DFT results

Crystal & Symmetry & Functional & D(EF) [per eV per atom] \\
\hline
hexagonal Al3PdRhNiHf3 & P-6 & r2SCAN & 0.30 \\